Calculated properties

At the r2SCAN level, Rb4Hg2O in C2/m shows a closest atom–atom distance of 2.696 Å. At the SOGGA11 level, a substitutional Sc impurity at the Ta site (next to 2 Mo, 2 Ta and 4 W) in Ta3W3Mo2 in Amm2 (1 of 12 replaced) shows a density of states N(E) averaged over approximately EF ± 0.4 eV of 0.664 states/eV per atom. At the r2SCAN level, the (110) surface plane of B2 OsAl (8.5 Å thick) shows a surface energy of 2.63 J/m2. According to PBEsol, a substitutional Ga impurity at the Al site in HfTi3Al2 in P-3m1 (1 of 12 replaced) has a density of states N(E) averaged over approximately EF ± 0.4 eV of 0.998 states/eV per atom.